## SrZn5(100) surface [No. 62]
r²SCAN results
work function: 3.28 eV

## Sc2GaP(111) surface [No. 63]
r²SCAN results
work function: 3.98 eV

## FeCoSi(100) surface [No. 62]
r²SCAN results
work function: 4.41 eV

## Pd3Pb2Sb [P63/mmc], (21-30) surface
r2SCAN+rVV10 results
work function: 4.45 eV

## FeCo4(121) surface [No. 87]
r²SCAN results
work function: 4.87 eV

## Fe5Al4(110) surface [No. 139]
r²SCAN results
work function: 4.64 eV

## Rh2Pt7(11-3) surface [No. 12]
r2SCAN+rVV10 results
work function: 5.62 eV

## Cs2HgAsBr6(211) surface [No. 225]
r2SCAN+rVV10 results
work function: 4.74 eV